{"compound": "NaCoTiO4", "space_group": "P2_1/m", "method": "r²SCAN", "shear modulus [GPa]": 43, "Young's modulus [GPa]": 110}
{"compound": "Mg10Zn10W6ON24Te", "space_group": "P3", "method": "r²SCAN", "shear modulus [GPa]": 61, "Young's modulus [GPa]": 158}
{"compound": "W9Se6S11", "space_group": "C2/m", "method": "r2SCAN+rVV10", "shear modulus [GPa]": 37, "Young's modulus [GPa]": 91}
{"compound": "RbAg2I3", "space_group": "Pnma", "method": "r2SCAN+rVV10", "shear modulus [GPa]": 6, "Young's modulus [GPa]": 16}
{"compound": "SbAsO4", "space_group": "P21/m", "method": "r2SCAN+D4", "shear modulus [GPa]": 21, "Young's modulus [GPa]": 53}
{"compound": "Ho2Ti2O7", "space_group": "Fd-3m", "method": "r2SCAN+U", "shear modulus [GPa]": 114, "Young's modulus [GPa]": 289}
{"compound": "In2Se3", "space_group": "P-3m1", "method": "r2SCAN+rVV10", "shear modulus [GPa]": 18, "Young's modulus [GPa]": 46}
{"compound": "InGeI3", "space_group": "Pnma", "method": "r2SCAN+rVV10", "shear modulus [GPa]": 10, "Young's modulus [GPa]": 25}